DFT results

monoclinic Lu5SbTe5 (#12)
functional: PBEsol
Allen–Dynes logarithmic average frequency: 9.4 meV
electron–phonon coupling constant times mean square phonon energy: 36 meV²

hexagonal lanthanum molybdenum germanide (LaMoGe3) (#194)
functional: PBEsol
Allen–Dynes logarithmic average frequency: 12.5 meV
London penetration depth λ_L in the clean limit: 83 nm
superconducting coherence length in the clean limit: 1329 nm
electron–phonon coupling constant times mean square phonon energy: 108 meV²

tetragonal lanthanum niobium silicide (LaNbSi3) (#107)
functional: PBEsol
Allen–Dynes logarithmic average frequency: 14.8 meV
London penetration depth λ_L in the clean limit: 83 nm
superconducting coherence length in the clean limit: 58 nm
Fermi-surface variation of the superconducting energy gap Δ: 48 %
electron–phonon coupling constant times mean square phonon energy: 312 meV²

cubic zirconium titanium nitride (ZrTi3N4) (#221)
functional: PBEsol
Allen–Dynes logarithmic average frequency: 30.8 meV
London penetration depth λ_L in the clean limit: 34 nm
superconducting coherence length in the clean limit: 50 nm
Fermi-surface variation of the superconducting energy gap Δ: 36 %
electron–phonon coupling constant times mean square phonon energy: 1143 meV²

CaMg4Ga2 (P42/mnm)
functional: PBEsol
Allen–Dynes logarithmic average frequency: 10.7 meV
London penetration depth λ_L in the clean limit: 72 nm
superconducting coherence length in the clean limit: 136 nm
Fermi-surface variation of the superconducting energy gap Δ: 55 %
electron–phonon coupling constant times mean square phonon energy: 164 meV²

rhombohedral scandium zirconium nitride (ScZrN2) (#166)
functional: PBEsol
Allen–Dynes logarithmic average frequency: 41.1 meV
London penetration depth λ_L in the clean limit: 36 nm
superconducting coherence length in the clean limit: 418 nm
Fermi-surface variation of the superconducting energy gap Δ: 37 %
electron–phonon coupling constant times mean square phonon energy: 1050 meV²

hexagonal NbSi2
functional: PBEsol
Allen–Dynes logarithmic average frequency: 28.9 meV
London penetration depth λ_L in the clean limit: 68 nm
superconducting coherence length in the clean limit: 2625 nm
electron–phonon coupling constant times mean square phonon energy: 365 meV²

Sc2MgO (P63/mmc), spin-orbit: if heavy
functional: r2SCAN
Allen–Dynes logarithmic average frequency: 25.7 meV
r2SCAN λ⟨ω²⟩ with spin-orbit correction where applied: 274 meV²

trigonal zirconium niobium carbide (ZrNb2C3) (#164), spin-orbit: if heavy
functional: r2SCAN
Allen–Dynes logarithmic average frequency: 29.0 meV
London magnetic penetration depth of the defect-free crystal (r2SCAN plus any SOC correction): 48 nm
coherence length ξ of the defect-free superconductor from r2SCAN, with any correction for spin-orbit interaction: 65 nm
spread of the SC gap Δ(k) over the FS (r2SCAN, incl. any SOC correction): 19 %
r2SCAN λ⟨ω²⟩ with spin-orbit correction where applied: 1235 meV²

Ni3In2S2 (R-3m)
functional: PBEsol
Allen–Dynes logarithmic average frequency: 17.5 meV
electron–phonon coupling constant times mean square phonon energy: 163 meV²

KAgCd (Imma)
functional: PBEsol
Allen–Dynes logarithmic average frequency: 7.3 meV
electron–phonon coupling constant times mean square phonon energy: 21 meV²

orthorhombic Nb4SiC2 (#63)
functional: PBEsol
Allen–Dynes logarithmic average frequency: 24.9 meV
London penetration depth λ_L in the clean limit: 75 nm
superconducting coherence length in the clean limit: 777 nm
electron–phonon coupling constant times mean square phonon energy: 502 meV²

monoclinic scandium oxide (Sc5O6) (#12), spin-orbit: if heavy
functional: r2SCAN
Allen–Dynes logarithmic average frequency: 37.9 meV
London magnetic penetration depth of the defect-free crystal (r2SCAN plus any SOC correction): 50 nm
coherence length ξ of the defect-free superconductor from r2SCAN, with any correction for spin-orbit interaction: 1116 nm
r2SCAN λ⟨ω²⟩ with spin-orbit correction where applied: 681 meV²

monoclinic zirconium zinc oxide (Zr4Zn2O) (#12)
functional: PBEsol
Allen–Dynes logarithmic average frequency: 14.2 meV
London penetration depth λ_L in the clean limit: 75 nm
superconducting coherence length in the clean limit: 44 nm
Fermi-surface variation of the superconducting energy gap Δ: 53 %
electron–phonon coupling constant times mean square phonon energy: 247 meV²

rhombohedral La2SeCl2 (#166)
functional: PBEsol
Allen–Dynes logarithmic average frequency: 10.5 meV
electron–phonon coupling constant times mean square phonon energy: 59 meV²

Zr3Ru (I-42m), spin-orbit: if heavy
functional: r2SCAN
Allen–Dynes logarithmic average frequency: 9.6 meV
London magnetic penetration depth of the defect-free crystal (r2SCAN plus any SOC correction): 167 nm
coherence length ξ of the defect-free superconductor from r2SCAN, with any correction for spin-orbit interaction: 8 nm
spread of the SC gap Δ(k) over the FS (r2SCAN, incl. any SOC correction): 17 %
r2SCAN λ⟨ω²⟩ with spin-orbit correction where applied: 200 meV²